Task: estimate the r²SCAN result for a (11-20)-oriented surface of Al2 B1 In1 Sb4 [R3m] (8.4 Å slab).
Answer: ionization potential (IP) 4.84 eV

Task: estimate the r²SCAN result for a (010)-oriented surface of Bi1 Ge2 Sb1 Te5 [Cm] (9.1 Å slab).
Answer: ionization potential (IP) 4.71 eV

Task: estimate the LDA result for the (010) surface of SnSiO4 [Cmmm] (9.7 Å film).
Answer: ionization potential (IP) 7.45 eV

Task: estimate the r²SCAN result for a (001)-oriented surface of galena (lead sulfide) [Fm-3m] (15.0 Å slab).
Answer: ionization potential (IP) 4.43 eV
Experimentally, PbS (Fm-3m) has an ionisation energy of 5 eV (photoemission threshold).

Task: estimate the r²SCAN result for a (110)-cut slab of InSb (indium antimonide) (around 9 angstroms thick, outermost antimony swapped out for arsenic).
Answer: ionization potential (IP) 4.97 eV

Q: What does LDA give for a (100)-oriented surface of Ge5 Si1 [Imm2] (4.0 Å slab, dangling bonds saturated with H)?
A: The ionization potential (IP) is 4.64 eV.

Q: What does r²SCAN give for a (11-20)-oriented surface of As2 Ga2 In1 Sb1 [P3m1] (4.3 Å slab)?
A: The ionization potential (IP) is 5.32 eV.

Task: estimate the GGA-PBE result for a (100)-oriented surface of Al3 N2 P1 [Imm2] (8.4 Å slab).
Answer: ionization potential (IP) 5.38 eV

Task: estimate the HSE06@PBE result for a (100)-oriented surface of Pb5 S4 Se1 [C2/m] (12.3 Å slab) (remark: doubtful: the step to a band edge, which was taken from another method's bands, may not hold here).
Answer: ionization potential (IP) 5.23 eV

Task: estimate the GGA-PBEsol result for a (110)-cut slab of CdTe (cadmium telluride) (roughly 14 angstroms thick).
Answer: ionization potential (IP) 5.24 eV

Q: What does GGA-PBEsol give for a sheet of WMoSe3Te (remark: doubtful)?
A: The ionization potential (IP) is 5.33 eV.

Task: estimate the GGA-PBE result for a (010)-oriented surface of Ge1 O4 Si1 [P21/c] (4.3 Å slab).
Answer: ionization potential (IP) 8.78 eV